Computed values

* AlGaN (Al content 43.75%)/AlN heterostructure (substrate: AlN(0001)): HSE06 + SOC (remark: this method failed a lab check: barrier for holes) valence band offset (Al0.4375Ga0.5625N relative to AlN) 0.476 eV
* YPtSb(110) (F-43m) on AlP(110) (F-43m): r2SCAN+rVV10 ideal work of separation (W_sep) 1.24 J m⁻², minimum interfacial distance 2.47 Å, interfacial dipole -1.36 eV
* ZrSiSe(001) (P4/nmm) on Sr2GeSe4(010) (Ama2), fit 2: r2SCAN+rVV10 (remark: this method failed a lab check: work of separation) ideal work of separation (W_sep) 0.317 J m⁻²
* PbF2(111) (Fm-3m) on ThOTe(001) (P4/nmm): r2SCAN+rVV10 ideal work of separation (W_sep) 0.553 J m⁻², minimum interfacial distance 2.18 Å, interfacial dipole -0.741 eV
* MgCN2 (space group R-3m): r²SCAN shear modulus G 31 GPa, Young's modulus 85 GPa
* TaO2(110) (P42/mnm)/InP(110) (F-43m) stack: r2SCAN+rVV10 with HSE06 band edges (remark: this method failed a lab check: a barrier's change between two metals on one substrate) ΦBn 0.168 eV, ΦBp 1.21 eV
* WFeB (space group Pnma): r²SCAN K0 287 GPa
* TiC(100) (Fm-3m) on CdS(110) (F-43m): r2SCAN+rVV10 minimum interfacial distance 2.41 Å, interfacial dipole -0.869 eV